DFT results

HCOOH* → CHOH* + O* on Mo(321) precovered with 1.2 C6H6/nm² (slab cell with a surface area of 1.67 nm²) was studied in harmonic transition-state theory on RPBE//rev-vdW-DF2 (remark: any barrier to entering the layer is left out), where its log10 of the reaction probability per collision from the gas (300 °C, if the layer doesn't block it) equals -3.7.
Within HSE, a nearest-neighbor Zn_Al–H_i pair in alpha-alumina [R-3c, no. 167] (total magnetic moment 0 μB for q = 0 and 1 μB for q = -1, metastable configuration at q = -1) (remark: one charge is never the lowest (negative U); such energies were too low in their lab check) is found to have a vertical photoionization energy (electron release from charge -1) of 5.82 eV and a vertical emission energy if radiative (hole capture at charge -1) of 2.29 eV.
Within RPBE//rev-vdW-DF2, atomic fluorine adsorbed on iridium (111) with nitrogen preadsorbed at 3.9 atoms/nm² (slab cell with a surface area of 1.03 nm²) (remark: the same calculation in rev-vdW-DF2 missed its lab check on clean surfaces) is found to have an adsorption energy (negative if bound) of -3.11 eV and a change in adsorption energy from the clean surface (positive if weaker) of 0.07 eV.
Within GGA-PBEsol, Ag_Ta at a ⟨100⟩-type edge dislocation in cubic tantalum (Ta) [Im-3m, no. 229] (b = ⟨100⟩, line direction ⟨011⟩, slip plane (011), defect spacing of 9.3 Å along the line) (remark: the same calculation in r2SCAN missed its lab check) is found to have a binding energy to the dislocation (positive if they attract) of 0.62 eV.
The etch step (*Ge)SiBr3 + Br(g) → *Ge• + SiBr4(g) (Br• breaking the last Si-Ge back bond, from the Si side) on Ge(111), with one H on each top Ge atom (1.25 nm² cell) was studied in HSE06-D3(BJ)//r²SCAN+rVV10 (remark: not checked against measurements; its electronic state is in doubt; without the halogen atom's spin-orbit coupling), where its reaction energy (from the separated reactants to the separated products) equals -0.41 eV and its reaction energy (from the separated reactants to the adsorbed products, before desorption) equals -0.97 eV.
Within DD-r²SCAN, a nearest-neighbor Mg_Al–V_O pair in rhombohedral perovskite lanthanum aluminate (minimum-energy configuration at every charge state) (remark: rough, as the host's stress is far from linear; not checked against measurements) is found to have a relaxation volume (charge +1, Fermi level at the valence band top) of 4.6 Å³, a relaxation volume (charge +1, Fermi level at the conduction band bottom) of 3.2 Å³, a slope of the formation energy with tensile biaxial strain in the (001) plane (charge +1, Fermi level at the valence band top) of -84 meV/%, a slope of the formation energy with tensile strain under uniaxial stress along [100] (charge +1, Fermi level at the valence band top, minimum over orientations) of -33 meV/% and a slope of the formation energy with tensile strain under uniaxial stress along [100] (charge +1, Fermi level at the valence band top, maximum over orientations) of -11 meV/%.
A nearest-neighbor Ga_Si–H_i pair in 4H-silicon carbide (4H polytype, charge 0, on the Si site with 4 C at 1.89 to 1.90 Å, atom: C with 1 H at 1.10 Å and 3 Si at 1.87 to 1.89 Å, 1.1 Å from the defect) was studied in r²SCAN, where its Bader charge of C (ground state) equals -2.04 e and its change in the Bader charge of C (from the perfect crystal) equals 0.73 e.
Within transition-state theory with Eckart tunneling on PBE0-D3(BJ)//ωB97X-D3(BJ), the gas-phase reaction SiHF3 + H2 → SiH2F2 + HF (remark: the same calculation in ωB97M-V missed its lab check on rates) is found to have a log10 of the rate constant in cm³ molecule⁻¹ s⁻¹ (100 °C, high-pressure limit) of -45.2, a log10 of the rate constant in cm³ molecule⁻¹ s⁻¹ (200 °C, high-pressure limit) of -38.1, a log10 of the rate constant in cm³ molecule⁻¹ s⁻¹ (300 °C, high-pressure limit) of -33.4 and a log10 of the rate constant in cm³ molecule⁻¹ s⁻¹ (400 °C, high-pressure limit) of -30.1.
Be_Zr in monoclinic zirconia (charge -2, C1 symmetry, local vibrational mode: the highest of 2) was studied in PBEsol at r²SCAN's lattice (remark: its lab check passed, but had no case like this), where its harmonic wavenumber equals 989 cm-1.
the reaction Rh(MeCp)* → Rh(cyclo[C(CH2)CHCHCHCH])* + H* on Rh(211) precovered with 5.6 O per nm² (slab cell with a surface area of 1.07 nm²) was studied in rev-vdW-DF2 (remark: this method puts whole depositions too far uphill; the search may have missed a lower arrangement of the layer), where its reaction energy (each species adsorbed separately) equals -0.14 eV.
Within HSE06 on r²SCAN geometries, thallium on the silicon site at the undissociated screw dislocation in cubic silicon (Si) [Fd-3m, no. 227] (Burgers vector 1/2⟨110⟩, line along ⟨110⟩, core structure: glide set, reconstructed with a double period, one defect per 15.4 Å of line) (remark: the same calculation in r2SCAN missed its lab check) is found to have a binding energy to the dislocation (positive if they attract, charge -1) of 0.56 eV and a binding energy to the dislocation (positive if they attract, charge 0) of 0.89 eV.
Within r²SCAN, a Ga atom (bonded to 4 O; 3.67 Å from the defect) at an O vacancy holding one H (charge +1; as H on metal; the missing O was bonded to 1 In, 1 Ga and 1 Zn; nearest metals Zn at 1.9 Å, In at 2.2 Å, In at 3.0 Å, Zn at 3.1 Å and Zn at 3.1 Å) in amorphous mixed oxide of indium, gallium and zinc in the atomic proportions 2:1:3 (remark: not checked against measurements; a learned potential made the glass; includes a lasting rearrangement of the glass; without the cell's charged background, about 0.2 eV higher per unit of positive charge; with the core hole its sign may differ) is found to have an initial-state Ga 1s binding-energy shift (relative to its element's mean in the defect-free film) of 0.35 eV and an initial-state Ga 1s binding-energy shift (relative to the same atom without the defect) of 0.48 eV.
Within r²SCAN, Ta migration by the interstitial mechanism in zinc-blende InP [F-43m] (path: the lowest for long-range travel, charge +4) (remark: this method missed its lab check) is found to have a migration volume (positive if pressure raises the barrier) of 5.3 Å³, a slope of the migration barrier with tensile biaxial strain in the (001) plane of -21 meV/%, a slope of the migration barrier with tensile strain under uniaxial stress along [110] (minimum over orientations) of -18 meV/% and a slope of the migration barrier with tensile strain under uniaxial stress along [110] (maximum over orientations) of -3 meV/%.
Within r²SCAN+rVV10 + transition-state theory with a kT/h prefactor, a vacant O site near the interface of SiO2 on 4H-SiC (0001) and (000-1) (5.6 Å into the amorphous SiO2 from interface 2, the C face, (000-1), of 4H-SiC against SiO2, total charge 0, reaction: Si-Si + H2 → Si-H + H-Si) (remark: one path at one site in one model; not checked against measurements) is found to have a log10 of the zero-point-corrected forward rate per second (at 125 °C) of -19.0, a log10 of the zero-point-corrected forward rate per second (at 400 °C) of -5.7, a log10 of the zero-point-corrected reverse rate per second (at 125 °C) of -22.4 and a log10 of the zero-point-corrected reverse rate per second (at 400 °C) of -7.7.
An O atom (bonded to 3 Ga at 1.85 to 2.04 Å) in amorphous gallium zinc oxide with an atomic Ga:Zn ratio of 5:1 (pristine, quenched model 7) was studied in HSE06 on r²SCAN geometries (remark: such values missed their lab check; a learned potential made the glass), where its quadrupole coupling C_Q of ¹⁷O equals 6.48 MHz.
Within HSE, interstitial H near the interface of orthorhombic HfO2(100) on amorphous SiO2 (6.4 Å into the amorphous SiO2 from interface 1, bonded to 1 O at charge +1, bonded to 1 Si at charge -1) (remark: one site in one model; a metastable level; the H stays a proton, with its electrons on the stack's own atoms; this method missed its lab check; includes rebonding) is found to have a vertical level above valence band of orthorhombic HfO2 (charge 0 to +1) of 1.04 eV, a relaxation energy after the vertical transition (charge 0 to +1) of 3.67 eV and a mass-weighted displacement ΔQ between the charge states (+1/0) of 9.0 amu^½ Å.
Within r²SCAN, one impact of a neutral 25 eV Br atom on a-Si3N4 with F and NH (rearranged structure) (normal incidence, impact parameter 1.77 Å to H (0.7 Å above the top) and 1.30 Å to N (at the top), slab at 0 K) (remark: not checked against measurements; a longer run might end differently; one trajectory, not a mean; a learned potential made the glass) is found to have a lasting energy change (of the relaxed slab holding the Br and whatever left it, at rest, over the untouched slab and the free projectile) of -0.66 eV.
Within rev-vdW-DF2, an ordered monolayer of the phosphonic acid C6H7O3P (R-PO(OH)2 → RPO3H* + H*, R = phenyl, H* on a surface anion) on uncoated AlN(10-10) substrate (2.59 molecules per square nanometre, with 2 in the computational cell) (remark: not checked against measurements; protons moved, so the layer isn't quite the equation's product) is found to have a reaction energy per molecule (from the uncoated surface and the gas, negative if favourable) of -6.64 eV and a reaction energy per area (from the uncoated surface and the gas, negative if favourable) of -17.2 eV/nm².
Within HSEsol, a nearest-neighbor Lu_Hf–Nb_Hf pair in monoclinic hafnium oxide (minimum-energy configuration at every charge state) (remark: the supercell may bias an open shell's anisotropy; not checked against measurements) is found to have a slope of the formation energy with tensile biaxial strain in the (001) plane (charge +1, Fermi level at the valence band top) of -21 meV/% and a slope of the formation energy with tensile strain under uniaxial stress along [100] (charge +1, Fermi level at the valence band top) of 12 meV/%.
Ho-doped m-ZrO2 (P21/c), 12.5 cat% Ho, with 3.12% compensating O vacancies (fully relaxed, single Zr28Ho4O62 SQS) was studied in DFT-LDA (remark: not checked against measurements; a more distorted form of the stress-free polar phase is lower), where its energy relative to the polar Pca21 phase equals -31.5 meV per formula unit.
Within r²SCAN on HSE06 geometries, a nearest-neighbor Ca_Ga–Fe_Ga pair in wurtzite gallium nitride [P63mc, no. 186] (charge 0, spin 2, about Cs symmetry, nucleus: Ga with 4 N at 1.92 to 1.96 Å, 3.25 Å from the atom with the most spin, mean of 2 alike) (remark: the sign means little, as η is near 1) is found to have a quadrupole coupling eQVzz/h of ⁶⁹Ga of 13.3 MHz.
Si2Cl6 on CoSi(100) (Co/Si termination) precovered by N,N′-diisopropylacetamidinate at 1.3 per nm² (1.56 nm² cell, iPr-amd: N,N'-diisopropylacetamidinate) was studied in r²SCAN+rVV10//rev-vdW-DF2 (remark: the same calculation in rev-vdW-DF2 missed its lab check on clean surfaces; the slab's lower magnetic state isn't used), where its adsorption energy (negative if bound) equals -1.52 eV.
Within RPBE on r²SCAN geometries, vacancy-mediated cadmium diffusion in cubic nickel monoaluminide (NiAl) [Pm-3m, no. 221] (replacing aluminum, with an aluminum-site vacancy as its partner) (remark: the same calculation in r2SCAN missed its lab check; an upper bound) is found to have an activation energy of diffusion at a fixed vacancy concentration of 1.61 eV.
Within optB86b-vdW on r²SCAN geometries, vacancy-mediated platinum diffusion in orthorhombic titanium disilicide (TiSi2) [Cmcm, no. 63] (Si-site substitution plus Si vacancy, a < c < b cell convention) (remark: not checked against measurements; activation energies built on it missed their lab check) is found to have a migration barrier (within the (010) plane) of 1.23 eV, a upper bound on the migration barrier (in all three dimensions) of 2.45 eV and a top of the highest hop in which the guest moves (above the lowest guest-vacancy pair) of 1.23 eV.
Re on Mo's site next to a vacancy of Mo in 2H-MoS2 [P63/mmc] (2H polytype, at the measured lattice, charge -1, atom: S with 1 S at 2.04 Å, 1 Re at 2.39 Å and 1 Mo at 2.41 Å, 1.7 Å from the defect) was studied in r²SCAN, where its Bader charge of S (ground state) equals -0.18 e and its change in the Bader charge of S (from the perfect crystal) equals 0.44 e.
Within optB88-vdW//rev-vdW-DF2, the CH3CNCH3 adsorbate on a Ni/Si-terminated NiSi(010) slab (bulk axes b < a < c) (remark: the same calculation in rev-vdW-DF2 missed its lab check) is found to have a formation energy (against CH4(g), NH3(g) and H2(g)) of 1.61 eV.
Within r²SCAN, a Zn atom (bonded to 4 O; 2.87 Å from the defect) at two interstitial H from a split H2 (charge 0; as one H on metal and a hydroxyl; the metals nearest to either H are Zn at 1.6 Å, Zn at 1.7 Å, Zn at 2.5 Å, Zn at 2.5 Å and In at 2.7 Å) in amorphous In-Zn oxide (In:Zn = 1:3) (remark: not checked against measurements; a learned potential made the glass; includes a lasting rearrangement of the glass; with the core hole its sign may differ) is found to have an initial-state Zn 1s binding-energy shift (relative to its element's mean in the defect-free film) of 0.21 eV and an initial-state Zn 1s binding-energy shift (relative to the same atom without the defect) of -0.08 eV.
A C atom (bonded to 3 H and N; one of 6 alike) of intact adsorbed SiH(NMe2)3 on pristine cobalt (0001) substrate (adsorption density 1.19 nm⁻²) was studied in r²SCAN ΔSCF on r²SCAN+rVV10 geometries (remark: its lab check passed, but had no case like this; at best metastable, as a reacted form is lower; the hole is probably overscreened in this small cell), where its core-level C 1s binding energy (from the Fermi level, calibrated to one measured line) equals 285.98 eV.
a freestanding (101)-oriented tetragonal ZrO2 (P42/nmc) thin film with a thickness of 6 cation layers (indexed on a 3.6 × 3.6 × 5.2 Å cell, with 2 H2O taken up on each face, doped with 2 Gd for Zr and 1 O vacancy per 45 Å² cell, dopants in the second cation layer) was studied in PBEsol on r²SCAN+rVV10 geometries (remark: not checked against measurements; includes a lasting rearrangement of the host), where its solution energy (taking up bixbyite Gd2O3 and giving off monoclinic ZrO2) equals -0.465 eV per Gd.
SiCN etching by aqueous HF2⁻ plus NH4⁺ (cluster Si(CH3)(OH)2-NHSiH3, Si-N bond broken) (microsolvated by 3 additional H2O, c(preassociated etchant) = 1 mol/L, associative path) was studied in PBE0-D3(BJ)/SMD//B3LYP-D4 (remark: this method missed its lab check; the change with temperature is unreliable; ωB97M-V's Si-N barriers are far below those from measured etch rates), where its log10 of the Eyring rate per bond in s⁻¹ (80 °C, 1 mol/L of preassociated etchant) equals 2.2.
the gas-phase reaction Hf(MeCp)2(CH3)2 + HOSiH2OSiH2OH → Hf(OSiH2OSiH2OH)(MeCp)2(CH3) + CH4 (path: direct proton transfer from the second OH; second reactant: a molecular model of a pair of neighbouring silanols; surface modeled: silica) was studied in PW6B95-D3(BJ)//ωB97X-D3(BJ) (remark: not checked against measurements), where its transition-state enthalpy at 298 K (relative to the separated reactants, singlet path, step 1 of 2) equals -1.5 kJ/mol.
the fifth transition state in the aqueous cleavage of the Si-O bond of SiF3-OAl(OH)2(H2O) (a cluster model of a silicate of Al) by HF (3 further explicit waters, etchant at 1 mol/L, associative path; at this point: Si-O breaks) was studied in B3LYP-D4/C-PCM, where its Si-O distance (bond to the leaving group) equals 2.880 Å and its magnitude of the imaginary frequency equals 87 cm-1.